| compound | symmetry | theory | calculated band gap with spin-orbit coupling [eV] |
|---|---|---|---|
| intermetallic Sc$_{2}$Ir$_{3}$Al | Cmmm | r²SCAN | 0.00 |
| intermetallic TiNbAuAl | Pmmm | r²SCAN | 0.00 |